{"compound": "KPbBrF2", "space_group": "Cmcm", "method": "r2SCAN+rVV10", "formation energy [eV per atom]": -2.37}
{"compound": "Ba3LaAs3", "space_group": "R3c", "method": "HSEsol", "formation energy [eV per atom]": -1.44}
{"compound": "NaYBeF6", "space_group": "P2_1/m", "method": "DFT (r2SCAN)", "formation energy [eV per atom]": -3.82}
{"compound": "GeF2", "space_group": "I-4", "method": "r2SCAN+rVV10", "formation energy [eV per atom]": -2.19, "experiment": "GeF2 (P212121): formation enthalpy -157.3 kcal/mol (single crystal, 298 K, fluorine bomb calorimetry)"}
{"compound": "KNbSe3", "space_group": "P2_1", "method": "DFT (r2SCAN)", "formation energy [eV per atom]": -1.10}
{"compound": "Ba2Zn3As2O2", "space_group": "I4/mmm", "method": "DFT (r2SCAN)", "formation energy [eV per atom]": -1.47}
{"compound": "CsPb", "space_group": "P4_2/nnm", "method": "DFT (r2SCAN)", "formation energy [eV per atom]": -0.22}
{"compound": "LuBiO2Se", "space_group": "Cmcm", "method": "HSE06+D3", "formation energy [eV per atom]": -2.11}
{"compound": "Sr(OCN)2", "space_group": "Fdd2", "method": "r2SCAN+rVV10", "formation energy [eV per atom]": -1.29}
{"compound": "WF3 (tungsten(III) fluoride)", "space_group": "C2/m", "method": "HSE06+D3", "formation energy [eV per atom]": -2.04}
{"compound": "WMoCr2Rh6", "space_group": "Amm2", "method": "DFT (r2SCAN)", "formation energy [eV per atom]": -0.19}
{"compound": "FeNi3Al2", "space_group": "P-3m1", "method": "DFT (r2SCAN)", "formation energy [eV per atom]": -0.47}